First-principles data

formula, symmetry, functional, result
SrCaAu, Pnma, DFT (r2SCAN), "electrons per atom (filled shells, Au 5d) 9.9; band centre from the Fermi level (filled shells, Au 5d) -4.75 eV"
MoNiAs, Pnma, DFT (r2SCAN), formation energy -0.17 eV per atom
ordered K₁.₅Na₀.₅BeH₄, P3̄m1, DFT (r2SCAN), mean Bader charge (K) 0.82 e; mean Bader charge (Na) 0.83 e; mean Bader charge (Be) 1.62 e; mean Bader charge (H) -0.82 e
Y2Rh4In3, Cmce, DFT (r2SCAN), width of hyperbolic range 0.00 eV; mean interband ε2 from 800 to 2500 nm 46
Sr₃ZnTa₂O₉, P3̄m1, r2SCAN shifted to the HSE06 gap, onset of direct absorption at 1 per μm 5.32 eV; calculated onset above band gap 0.32 eV; onset of direct absorption at 10 per μm 5.58 eV; direct absorption at 589 nm 0.00 per μm; efficiency of an ideal solar cell 0.5 μm thick by direct absorption 0.0 %
AgMn₅Br₁₂, C2/m, r2SCAN+U+rVV10, energy above hull 11 meV/atom; density 4.60 g/cm³
C₁₄H₁₄BrN, P1̄, r2SCAN+rVV10, distance to the next valence band 0.24 eV
Na₂TcI₆, R3̄, r2SCAN+rVV10, distance to the next valence band of its spin 0.12 eV